Simulation summary

| Formula | Symmetry | Method | ħω_p [eV] | Root mean square (RMS) electron velocity on the Fermi surface [×10⁵ m/s] | Product of electrical resistivity ρ and carrier mean free path λ [×10⁻¹⁶ Ω m²] | Plasma frequency along the direction where it is lowest [eV] | Largest principal plasma frequency [eV] | Product of bulk resistivity and mean free path (ρ0λ) along the optimal axis [×10⁻¹⁶ Ω m²] |
|---|---|---|---|---|---|---|---|---|
| Ba2Pt2Sn | C2/c | r²SCAN | 2.46 | 3.14 | 28.0 | 2.08 | 2.84 | 22.9 |